cesium trichlorochromate(II) (CsCrCl₃) in Cc, no. 9
functional: r2SCAN+U
D_calc: 3.49 g cm⁻³
energy relative to the most stable decomposition products: -19 meV/atom

CsCl-type LaIn(211) surface
functional: r2SCAN
surface energy per unit area: 0.9 J/m²

Tl2HgSe4 in Cmc21
functional: r2SCAN+rVV10
magnetic moment: 0.0 μ_B/atom

RbMg₂HTe₂ in P4/mmm, no. 123
functional: r2SCAN+rVV10
magnetic moment: 0.0 μ_B/atom